Calculated properties

[DFT (r2SCAN)] Ga2Pt4Sr3 in C2/m, No. 12: first-neighbor distance r(Pt–Ga) = 2.48 Å, first-neighbor distance r(Sr–Pt) = 3.09 Å